Simulation summary

Formula	Space group	Method	Mean distance from the Mg site to its 6 nearest neighbours [Å]
monoclinic PbMgSSe	P2/m	r²SCAN	2.893
monoclinic Mg5HgO6	C2/m	r²SCAN	2.145